DFT results

a-Se-As (47 at.% As, balance Se); r2SCAN+rVV10 (remark: a learned potential made the glass; its conductivities tend to be high); Cahill-Watson-Pohl minimum thermal conductivity at T = 300 K: 0.26 W/m·K; high-temperature k$_{min}$ from the Cahill model: 0.26 W/m·K; compressional wave velocity: 2.16 km/s; S-wave velocity: 1.13 km/s
amorphous Ge9As8Se83; DFT-HSE06 (remark: a learned potential made the glass); theoretical E$_g$ excluding tail states: 2.282 eV